| crystal | symmetry | method | remark | result |
|---|---|---|---|---|
| cesium hydride | Cmcm | r2SCAN+rVV10 | elastically unstable | C11 31.6 GPa; C12 -2.8 GPa; C13 5.1 GPa; C22 26.7 GPa; C23 9.9 GPa; C33 26.3 GPa |
| As2Se2Cl | P-1 | r2SCAN+rVV10 shifted to the HSE06 gap | - | theoretical absorption onset relative to the band gap 0.12 eV; direct absorption onset at α = 10 μm⁻¹ 2.61 eV; α at 589 nm (direct transitions only) 0.00 per μm; ideal PCE at 0.5 μm absorber thickness (direct transitions only) 15.6 % |